* ordered ZnSe0.5Te0.5 (P3m1, no. 156), (11-20) facet, 6.3 Å thick: PBE+D3(BJ) computed smallest valence-to-conduction band gap at the same k-point 2.055 eV [lab value: bulk ZnSe0.5Te0.5 (alloy, F-43m): band gap 2.12 eV]
* intermetallic CoFe, thin (010)-oriented layer, roughly 12 Å in thickness, a {110} face of the cubic parent, outermost iron substituted with molybdenum: DFT-LDA DOS near EF (about ±0.2 eV) 1.372 states/eV per atom, spin polarization near the Fermi level -38.22 %, maximum spin magnetic moment on a single atom 2.475 μ_B
* HfTeSe, ultrathin sheet: DFT (PBE) work function 4.88 eV
* tistarite (Ti2O3), (0001) facet, 6.9 Å thick: DFT (PBEsol) DOS near EF (about ±0.2 eV) 1.207 states/eV per atom